Calculated properties

[DFT-LDA] monoclinic Hf2TaSe3Te3 (Cm, monoclinic), 2D form, 1 layer thick: calculated energy band gap = 0.00 eV
[HSE06 hybrid DFT] monoclinic Pb3S2Se (P21/m, monoclinic): calculated energy band gap = 0.85 eV
[HSE06 hybrid DFT] orthorhombic Nb3AsP2 (Fdd2, orthorhombic), (010) slab, d_slab = 14.3 Å: calculated energy band gap = 0.17 eV
[DFT (PBEsol)] monoclinic Sc6Sb5Te (C2/m, monoclinic), (010) slab, d_slab = 18.5 Å: calculated energy band gap = 0.00 eV
[HSE12s] cubic TiSb (P213, cubic): calculated energy band gap = 0.00 eV
[r2SCAN meta-GGA] hexagonal Fe2Si (P-62m, hexagonal), (10-10) slab, d_slab = 11.1 Å: calculated energy band gap = 0.00 eV
[HSE06 hybrid DFT] monoclinic Hf3ZrPd4Ge4 (Cm, monoclinic): calculated energy band gap = 0.00 eV
[DFT (PBEsol)] orthorhombic Sc3CuO (Cmcm, orthorhombic), (110) slab, d_slab = 6.3 Å: calculated energy band gap = 0.00 eV
[HSE06 hybrid DFT] tetragonal AuAgIn (I4mm, tetragonal), (100) slab, d_slab = 10.7 Å: calculated energy band gap = 0.00 eV
[DFT (PBEsol)] Mg4Au3Ga (P4/mmm), (110) surface, 6.9 Å film: calculated energy band gap = 0.00 eV
[HISS] tetragonal CaAg2GaS4 (I-42m, tetragonal), (100) slab, d_slab = 10.2 Å: calculated energy band gap = 0.00 eV
[vdW-DF3-opt2] Pd2Au6Al, slab model of the (100) surface, ~14 Å thick, indexed on the ordered crystal's axes, outermost Au replaced by Pt: calculated energy band gap = 0.00 eV